DFT results

A neutral P vacancy (site 3 of 8) in In3GaAl4P8 (Pm) (32-atom cell) was studied in r2SCAN, where its mean outward shift of the defect site's first shell of neighbours equals -0.097 Å and its largest shift of a host atom equals 0.430 Å.
Within HSE06, a Mg dopant on a Nb site (site 2 of 2) in orthorhombic IrNb (Pmma, No. 51) (1 out of 12) (remark: doubtful: this method may have relaxed the cell to another structure than the given one) is found to have a density of states within about 0.4 eV of the Fermi level of 0.421 states/eV per atom.
A Sr dopant on an In site in trigonal InSiTe3 (P-31m, No. 162) (1 out of 6) was studied in PET-OMat-S+D3(BJ) (machine-learned potential), where its substitution energy equals -1.86 eV.
The (010) surface of In2AlAs3 (Imm2) (18.9 Å film) was studied in PBEsol, where its calculated smallest direct gap equals 0.729 eV.
A Zn dopant on a Li site (site 3 of 3) in monoclinic Li2NbO3 (C2/m, No. 12) (1 out of 12) was studied in r2SCAN+D3(BJ)-ATM, where its net spin moment of the cell equals 1 μB and its largest spin moment on one atom equals 0.248 μB.
tetragonal ordered Hf0.25Zr0.25Ti0.5O2 (I-4, No. 82) was studied in r2SCAN, where its mean electron effective mass equals 5.18 m_e.
A neutral I vacancy defect (next to 2 Ga and 1 Y) in monoclinic GaI4Y (C2/m, No. 12) (36-atom supercell, elemental reference states) was studied in r2SCAN+rVV10 (remark: doubtful), where its formation energy equals 3.21 eV.
Within HSE06, a (100)-cut slab of ordered Cd0.5Hg0.5S (~10 Å thick ({110} of the parent cubic lattice), outermost S replaced by Te) is found to have a calculated smallest direct gap of 1.294 eV.
Within r2SCAN, a Pb dopant on an In site (next to 3 Cu, 3 In and 8 Ni) in trigonal Cu3In4Ni5 (P3m1, No. 156) (1 out of 12) is found to have a density of states within about 0.4 eV of the Fermi level of 0.540 states/eV per atom.
Within M06-SX, a Se dopant on a P site in tetragonal Co2LaPSi (I4mm, No. 107) (1 out of 5) is found to have a net spin moment of the cell of 8.592 μB and a largest spin moment on one atom of 1.150 μB.
Ba3FeRuZnO9 (P3m1) was studied in PBEsol+DMFT (remark: not the ground state), where its largest lasting moment of a d shell in the paramagnet equals 3.041 μB and its largest instantaneous moment of a d shell equals 3.286 μB.
The (010) surface of La3Pt4Ge2 (C2/m) (8.6 Å film) was studied in vdW-DF-cx, where its density of states within about 0.2 eV of the Fermi level equals 0.752 states/eV per atom.